With PBE, we obtain for Ag1 Ni1 Sb1 [Pna2$_{1}$, no. 33] a lattice parameter a of 5.099 Å, a unit-cell edge length b of 11.96 Å and a c-axis lattice parameter of 7.229 Å.